First-principles data

* near-interface N vacancy in Al₂SiO₅/GaN(0001), in GaN, 0.8 Å from interface 2 (GaN (0001̄), N face, against Al₂SiO₅), 3 Ga + 1 Si neighbours: hybrid DFT (HSE06) (remark: one site in one model; one charge is only metastable; not converged with the cell's size; this method missed its lab check) vertical level above valence band of GaN (charge -3 to -2) 3.78 eV, relaxation energy after the vertical transition (charge -3 to -2) 0.68 eV, mass-weighted displacement ΔQ between the charge states (-2/-3) 2.8 amu^½ Å